Computed values

Compound	Space group	Method	Overall share of the valence edge's spins on one axis in HSE06 [%]	Valley splitting of the valence edge in HSE06 [meV]
ordered AgGaTe0.5Se1.5	C2	HSE06 with spin-orbit coupling	71	0.000
Ba2PtH4	P-6m2	HSE06 with spin-orbit coupling	99	0.000